DFT results

At the r2SCANh level, Cu$_4$B$_9$Se$_9$ in P$\bar{1}$ shows a calculated smallest direct gap of 2.03 eV, a density ρ of 3.88 g cm⁻³ and a decomposition energy (negative if stable) of 4 meV per atom.
At the hybrid DFT (HSE06) level, Y2SbO4(AsO4) in P2/c shows a calculated smallest direct gap of 4.91 eV.